{"compound": "BiB3O3S3", "space_group": "R3", "system": "temperature: 300, carriers: electrons, doping: 19", "method": "r²SCAN", "share of polar phonons in the pure crystal's scattering of electrons at 300 K [%]": 64, "rate at which polar phonons scatter electrons in the pure crystal at 300 K [per ps]": 118.6, "electrons' deformation potential [eV]": 1.9, "electronic permittivity, as AMSET was given it": 5.3}